Simulation summary

an independent-particle absorption spectrum (r2SCAN+rVV10, shifted to HSE06's gap) predicts that AsTeI (C2/m) has a photovoltaic efficiency limit for an absorber thickness of 100 nm of 13.4 %, a Δn(589 nm) of 2.434, a real part of the complex refractive index at 589 nm of 4.86 and a calculated optical absorption edge minus bandgap of 0.65 eV.
an independent-particle absorption spectrum (r2SCAN+rVV10, shifted to HSE06's gap) gives SbTeCl (P3m1, no. 156) a photovoltaic efficiency limit for an absorber thickness of 100 nm of 14.8 %, a Δn(589 nm) of 0.779, a real part of the complex refractive index at 589 nm of 4.07 and a calculated optical absorption edge minus bandgap of 0.39 eV.